DFT results

At the r2SCAN-D4//ωB97X-D3(BJ) level, the gas-phase reaction Si(CH3)3(N(CH3)2) + B(OH)(OSiH3)2 → Si(CH3)3(OB(OSiH3)2) + HN(CH3)2 (second reactant: a molecular model of boron's hydroxyl; surface modeled: silica) (remark: not checked against measurements; part of the path wasn't followed, so the barrier may be higher) shows an enthalpic barrier at 298 K from infinitely separated reactants along the singlet reaction path of 34.4 kJ mol⁻¹.
According to HSE06 on r2SCAN geometries, an O atom (bonded to 1 Ga and 2 Zn; 3.84 Å from the defect) at an O vacancy holding two H (charge +2; as one H on metal and a hydroxyl; the missing O was bonded to 2 In and 1 Zn; nearest metals In at 2.1 Å, In at 2.1 Å, Zn at 2.6 Å, Zn at 3.6 Å and Zn at 3.6 Å) in reduced-density amorphous InGaZnO₄ (ρ = 5.53 g cm⁻³) (remark: such values missed their lab check; a learned potential made the glass) has a ¹⁷O quadrupolar coupling constant C_Q of 4.68 MHz.
According to ωB97M(2)//PBE0-D3(BJ), the gas-phase reaction SbH2(NCO) → SbH2 + NCO (remark: not checked against measurements) has a bond dissociation enthalpy (BDE) at 298 K of 316.4 kJ mol⁻¹.
At the transition-state theory on r2SCAN+rVV10 level, the reaction PH3(g) → PH2* + H* (dissociative adsorption) at the two atoms of one dimer (bare Si and bare Si) on adsorbate-free Si(001)-(2×1) with one Sn atom immediately below the reaction site (in-plane supercell area 2.36 nm²) (remark: this method missed its lab check on barriers; the adsorbed state is at another site) shows a log₁₀ of the first-order rate constant for reaction from the adsorbed state, in s⁻¹, at 400 °C of 7.4, a log₁₀ of the first-order rate constant for reaction from the adsorbed state, in s⁻¹, at 600 °C of 8.5, a log₁₀ of the first-order rate constant for reaction from the adsorbed state, in s⁻¹, at 800 °C of 9.3 and a log₁₀ of the first-order rate constant for reaction from the adsorbed state, in s⁻¹, at 1000 °C of 9.8.